DFT results

crystal, symmetry, system, method, remark, result
α-Al₂O₃, -, "Si substitutional on Al (SiAl), net spin 1 μB at charge 0 and 0 μB at charge -1, in a metastable form at charge 0", r2SCAN + one-dimensional multiphonon theory with HSE06 coupling, "it has rearranged away from the named sites; one charge is never the lowest (negative U); other routes probably dominate; such values missed their lab check badly, and real capture can be far faster", "direct NMP hole capture cross section, 300 K, charge state -1 1.3e-24 cm²"
clean AlAs(001)-c(4×4)β, -, "reaction PH2C(CH3)3(g) → PHC(CH3)3* + H* (dissociative adsorption) at the two atoms of one dimer (bare As and bare As), the dimer is the middle one of its block, 1.28 nm² cell", r2SCAN+rVV10, -, surface-normal dipole of the simulation cell at the TS minus that of the surface before reaction (positive outwards) 0.62 e Å; net charge on the reacting P atom from Hirshfeld population analysis of the transition state 0.08 e; net charge on the reacting H atom from Hirshfeld population analysis of the transition state -0.01 e
a-InGaZnO (In:Ga:Zn = 1:4:1), -, "O atom (bonded to 1 In and 2 Ga; 3.31 Å from the defect) at an O vacancy holding one H (charge +1; as H on metal; the missing O was bonded to 3 Ga; nearest metals Ga at 1.8 Å, Ga at 2.0 Å, Ga at 2.5 Å, Ga at 3.4 Å and In at 3.6 Å)", r2SCAN, "not checked against measurements; a learned potential made the glass; without the cell's charged background, about 0.2 eV higher per unit of positive charge; with the core hole its sign may differ", "O 1s binding energy shift in the initial-state approximation, relative to the O mean in the pristine film -0.17 eV; O 1s binding energy shift in the initial-state approximation, relative to the same atom without the defect 0.18 eV"
Si(100)-(2×1):Cl with one Cl per dimer Si atom, -, "one impact of a neutral 25 eV Ne atom, incident along the normal, on a line that passes 1.91 Å from Si 1.2 Å below the top and 0.14 Å from Si 2.5 Å below the top, slab at 0 K, depths below the host's highest atom, negative above it", r2SCAN molecular dynamics, "the slab is thin for this impact; one trajectory, not a mean", instantaneous depth of the bombarding particle 0.8 fs into the trajectory -3.86 Å; instantaneous depth of the bombarding particle 5 fs into the trajectory -3.21 Å; instantaneous depth of the bombarding particle 9.3 fs into the trajectory -2.56 Å; instantaneous depth of the bombarding particle 13.5 fs into the trajectory -1.91 Å; instantaneous depth of the bombarding particle 17.7 fs into the trajectory -1.26 Å; instantaneous depth of the bombarding particle 21.9 fs into the trajectory -0.61 Å
alpha-AlF₃, R3̄c, Au substitutional on Al (AuAl), r2SCAN, this charge state isn't settled, "closest gold–fluorine distance, charge state +2 1.92 Å; Au off-site displacement, q = +2 0.01 Å; closest gold–fluorine distance, charge state 0 2.06 Å; Au off-site displacement, q = 0 0.01 Å; closest gold–fluorine distance, charge state -1 2.11 Å; Au off-site displacement, q = -1 0.01 Å"
Σ13 (431)[-111] symmetric tilt grain boundary in bcc Mo, -, "pulled along its normal at 0 K with the lateral lattice held, 40-site bicrystal 2.7 Å across at its narrowest with boundaries 13 Å apart, 450 eV cutoff, strain counted from the clean bicrystal's length, tension positive", r2SCAN, not fully relaxed, axial stress at an applied strain of 14.25% 20.0 GPa; axial stress at an applied strain of 15% 18.9 GPa
rutile TiO₂, P4₂/mnm, "Hg substitutional on Ti (HgTi), charge -1, spin 1/2, about Ci symmetry, nucleus: O with 2 Ti at 1.89 to 1.90 Å and 1 Hg at 2.11 Å, 2.11 Å from the atom with the most spin, mean of 2 alike", HSE06, this charge is never the stable one, ¹⁷O A_iso -43.3 MHz; A_dip(¹⁷O) (A∥ = A_iso + 2A_dip) -13.8 MHz; oxygen-17 quadrupole coupling constant (QCC) -4.65 MHz; quadrupolar asymmetry parameter ηQ 0.42; spin density integrated over the atom's Voronoi cell 0.085 electrons; site-projected net spin of s character (PAW sphere) 0.006 electrons
h-BN, P63/mmc, "B on N's site next to C on N's site, at the measured lattice, charge 0, spin 1/2, about C1 symmetry, nucleus: B with 2 N at 1.45 to 1.48 Å and 1 C at 1.61 Å, 3.36 Å from the atom with the most spin", PBEsol on HSE06 geometries, -, ¹¹B Fermi contact term A_iso 27.0 MHz; axial part b of the boron-11 hyperfine tensor (where A∥ = a + 2b) 3.43 MHz; e²qQ/h for ¹¹B 3.22 MHz; spin density integrated over the atom's Voronoi cell 0.039 electrons